Crystal; Space group; System; Theory; Remark; Formation enthalpy [eV]
Sn3GeSi2; Cm; neutral Sn-on-Ge antisite (next to 1 Si and 3 Sn), 36-atom cell, from the pure elements; LAK; doubtful: it includes the strain energy of another functional's geometry; 0.5
Ba₃ZrTi₂O₉; P-3m1, no. 164; point defect Fᵢ×, 30-atom simulation cell, with respect to the elemental phases; r²SCAN; doubtful; 1.9
RbNa5As2; Immm; neutral Na vacancy (2-fold site), 32-atom cell, from the pure elements; GGA-PBEsol; -; 1.5
CuMn₂Ge₂; Pmma, no. 51; point defect Cuᵢ×, 30-atom simulation cell, with respect to the elemental phases; GGA-PBEsol; -; 0.6
YPdTl; P31m, no. 157; point defect Pd_{Tl}×, 27-atom simulation cell, with respect to the elemental phases; HSE06; doubtful: it includes the strain energy of another functional's geometry; -0.2
W₃MoSSe₇; Cm, no. 8; point defect V_{W}× (next to 6 Se), 24-atom simulation cell, with respect to the elemental phases; SCAN; doubtful: it includes the strain energy of another functional's geometry; 4.5
TaW2Mo; F-43m; neutral Mo vacancy, 32-atom cell, from the pure elements; TM; doubtful: it includes the strain energy of another functional's geometry; 4.2
K₂CaSn₂S₄; C2/m, no. 12; point defect Caᵢ×, 27-atom simulation cell, with respect to the elemental phases; LDA; doubtful: it includes the strain energy of another functional's geometry; -1.7